DFT results

Y<sub>3</sub>MgAl<sub>8</sub> in R3m by r2SCAN → permittivity at 633 nm (ε1) -0.91, permittivity at 633 nm (ε2) 35
U<sub>3</sub>Si<sub>2</sub>C<sub>2</sub> in I4/mmm by r2SCAN → permittivity at 633 nm (ε1) 3.5, permittivity at 633 nm (ε2) 23
PdVS<sub>2</sub> in R-3m by r2SCAN → permittivity at 633 nm (ε1) 2.9, permittivity at 633 nm (ε2) 14
Ba<sub>2</sub>Pt<sub>2</sub>Sn in Immm by r2SCAN → permittivity at 633 nm (ε1) 1.2, permittivity at 633 nm (ε2) 17
Zr<sub>6</sub>PdGe<sub>2</sub> in P-62m by r2SCAN → permittivity at 633 nm (ε1) -0.52, permittivity at 633 nm (ε2) 21
Sc<sub>3</sub>PSe<sub>2</sub> in Immm by r2SCAN → permittivity at 633 nm (ε1) 1.6, permittivity at 633 nm (ε2) 3.6
Mg<sub>4</sub>Co<sub>7</sub>P<sub>6</sub> in Im-3m by r2SCAN → permittivity at 633 nm (ε1) 4.9, permittivity at 633 nm (ε2) 23
rock-salt DyBi by r²SCAN+rVV10 → permittivity at 633 nm (ε1) 9.3, permittivity at 633 nm (ε2) 13
La<sub>2</sub>RhN<sub>3</sub> in Immm by r2SCAN → permittivity at 633 nm (ε1) 7.2, permittivity at 633 nm (ε2) 4.8
ErNiGe<sub>2</sub> in Immm by r2SCAN → permittivity at 633 nm (ε1) 4.2, permittivity at 633 nm (ε2) 19
Ca<sub>4</sub>Y<sub>3</sub>S<sub>8</sub> in C2/m by r2SCAN → permittivity at 633 nm (ε1) 4.1, permittivity at 633 nm (ε2) 0.23
CoAgZn6 in P4/mmm by r2SCAN → permittivity at 633 nm (ε1) -11, permittivity at 633 nm (ε2) 27
Sr2CaAg9 in R-3m by r2SCAN → permittivity at 633 nm (ε1) -13, permittivity at 633 nm (ε2) 6.1
ZrAlB<sub>4</sub> in P6/mmm by r2SCAN → permittivity at 633 nm (ε1) 2.8, permittivity at 633 nm (ε2) 13
Mg<sub>2</sub>Pd<sub>8</sub>As in Immm by r2SCAN → permittivity at 633 nm (ε1) -6.9, permittivity at 633 nm (ε2) 19
BaCa3Ni in Pmn21 by r²SCAN+rVV10 → permittivity at 633 nm (ε1) -7.5, permittivity at 633 nm (ε2) 10
CaLaMgAg in P4mm by r2SCAN → permittivity at 633 nm (ε1) -6.4, permittivity at 633 nm (ε2) 11
VNi<sub>12</sub>Ge<sub>3</sub> in P4/mmm by r2SCAN → permittivity at 633 nm (ε1) -14, permittivity at 633 nm (ε2) 31
BaSrCa2Rh in P4/mmm by r2SCAN → permittivity at 633 nm (ε1) -2.7, permittivity at 633 nm (ε2) 11
CaYPt<sub>2</sub>P<sub>2</sub> in P-3m1 by r2SCAN → permittivity at 633 nm (ε1) -3.7, permittivity at 633 nm (ε2) 8.9
Pd<sub>3</sub>PtB in Immm by r2SCAN → permittivity at 633 nm (ε1) -8.9, permittivity at 633 nm (ε2) 17
YNiIn<sub>2</sub> in Cmcm by r2SCAN → permittivity at 633 nm (ε1) -0.36, permittivity at 633 nm (ε2) 19
Ba<sub>2</sub>AgZn<sub>3</sub>Ge<sub>4</sub> in P-4m2 by r2SCAN → permittivity at 633 nm (ε1) 5.4, permittivity at 633 nm (ε2) 15
Ba<sub>2</sub>Pt<sub>6</sub>ZnSi in R-3m by r2SCAN → permittivity at 633 nm (ε1) 3.8, permittivity at 633 nm (ε2) 21
LaRhC<sub>2</sub> in Amm2 by r2SCAN → permittivity at 633 nm (ε1) 13, permittivity at 633 nm (ε2) 15
La<sub>2</sub>Rh<sub>4</sub>GaP<sub>3</sub> in P-4m2 by r2SCAN → permittivity at 633 nm (ε1) -0.33, permittivity at 633 nm (ε2) 15
YRuPd<sub>2</sub>B in P4/mmm by r2SCAN → permittivity at 633 nm (ε1) 10, permittivity at 633 nm (ε2) 23
Y4NiIn in F-43m by r2SCAN → permittivity at 633 nm (ε1) 4.1, permittivity at 633 nm (ε2) 20
Y<sub>2</sub>MgAg<sub>2</sub> in P4/mbm by r2SCAN → permittivity at 633 nm (ε1) -5.8, permittivity at 633 nm (ε2) 13
SrAu<sub>2</sub>GaAl in P4/nmm by r2SCAN → permittivity at 633 nm (ε1) -18, permittivity at 633 nm (ε2) 16
Ag<sub>2</sub>Ga<sub>2</sub>Bi in P4/mbm by r2SCAN → permittivity at 633 nm (ε1) -30, permittivity at 633 nm (ε2) 26
MgRh<sub>4</sub>Sn<sub>3</sub> in I4/mmm by r2SCAN → permittivity at 633 nm (ε1) 2.2, permittivity at 633 nm (ε2) 13